According to HSE06+D3, a two-dimensional structure of Zr2TiSe6 [#162] (2-layer slab) has a VBM depth below vacuum of 5.9 eV.

According to HSE12s, a (110) slab of Ag2BiSbSe4 [#74] (5.7 Å thick) has a VBM depth below vacuum of 5.1 eV.